Simulation summary

CrCo3 (P63/mmc), (0001) surface, 5.9 Å film by MACE-MPA-0 (machine-learned potential) -> E_surf 2.34 J m-2
Ge8SSe2Te5 (P1) by PBEsol (remark: doubtful: the cells may differ in a second way, such as a distortion that only some of them made, so their differences needn't come from the stated change) -> computed largest gap near EF 0.316 eV
triclinic CoSb2O3Br2 (P-1), sheet, 1-layer slab by r2SCAN (remark: not the ground state; doubtful) -> average electron effective mass 3.83 mₑ
triclinic Pd3Ag7 (P-1), point defect Pt_Ag (site 3 of 4), sublattice concentration 1/21 by r²SCAN+SOC (remark: doubtful: it includes the strain energy of another functional's geometry) -> energy of substitution 0.10 eV
KLiMgO2 (C2/m), neutral O vacancy (5-fold site), 30-atom cell by DD-RSH-CAM (remark: doubtful) -> computed largest gap near EF 3.772 eV
tetragonal ZrTi3Au4 (P4mm), point defect V_Zr (q = 0), 32-site supercell, all Δμ = 0 relative to the elemental phases by HSE06 (remark: doubtful: it includes the strain energy of another functional's geometry) -> formation energy 3.45 eV
monoclinic W2S3Te (P2/m), sheet, 3L by rev-vdW-DF2 -> reciprocal of the direction-averaged inverse hole effective mass 0.680 mₑ
hexagonal LiBaAs (P-6m2), point defect Y_Ba, sublattice concentration 1/8 by DD-RSH-CAM -> computed largest gap near EF 0.607 eV, computed electronic gap between occupied and empty levels 0.358 eV, total spin moment ms of the cell 1 Bohr magnetons, maximum local spin moment 0.036 Bohr magnetons
monoclinic BaRuO4F (C2/m) by PBEsol -> maximum local spin moment 0.404 Bohr magnetons
orthorhombic Ag2SnTe3 (100) surface (Cmc21), 6.7 Å slab by HISS -> ionization potential (IP) 5.93 eV
hexagonal NbW2C3 (P-6m2), point defect N_C (next to 6 W), sublattice concentration 1/12 by HSE06 -> average DOS within approximately ±0.4 eV of the Fermi level 0.239 states/eV per atom
Hf2Ge (I4/mcm) by r²SCAN+rVV10 -> average DOS within approximately ±0.4 eV of the Fermi level 0.383 states/eV per atom
TlInCdGeSe4 (I222) by r2SCAN -> E_form -0.48 eV atom⁻¹
orthorhombic PtAu (100) surface (Cmmm), 6.9 Å slab by LDA -> work function 5.16 eV
monoclinic AgInTeSe (Pc) by PET-OMat-S (machine-learned potential) -> polycrystalline shear modulus in the Voigt-Reuss-Hill approximation 13.17 GPa, Young's modulus (Voigt–Reuss–Hill average) 35.55 GPa, highest Gamma-point phonon wavenumber of the calculated cell 185.3 cm-1, mixing energy relative to AgInSe2 and AgInTe2 in the Pna21 structure 7.414 meV/atom, polycrystalline Poisson's ratio ν (Hill average) 0.349, polycrystalline longitudinal sound velocity 3.192 km/s
orthorhombic La2PdSi3 (Fmmm), point defect V_Pd (q = 0), 24-site supercell, all Δμ = 0 relative to the elemental phases by TM (remark: doubtful: it includes the strain energy of another functional's geometry) -> formation energy 2.25 eV